Calculated properties

Within r2SCAN, Sc₅Al (P2₁/m) is found to have a ΔEf of -0.17 eV per atom.
manganese(II) arsenate (Mn₃(AsO₄)₂) (P2₁/c) was studied in r²SCAN+U, where its ΔEf equals -1.81 eV per atom. In the lab, Mn3(AsO4)2 (phase not stated) shows a formation enthalpy of -2366.3 kJ/mol (single crystal, 298.15 K).
LaZn₂PN₄ (I4̄2m) was studied in r²SCAN+rVV10, where its ΔEf equals -0.93 eV per atom.
Within r²SCAN+rVV10, HgCdSeS (R3m) is found to have a ΔEf of -0.47 eV per atom.
CePdSn (Pnma) was studied in r2SCAN, where its ΔEf equals -0.93 eV per atom.
Within r2SCAN, ScV₃O₉ (C2/c) is found to have a ΔEf of -2.79 eV per atom.
Within r²SCAN+rVV10, CdAlSbS (R3m) is found to have a ΔEf of -0.56 eV per atom.
Within HSE06, Li₃FeIn₂O₆ (Fddd) is found to have a ΔEf of -1.80 eV per atom.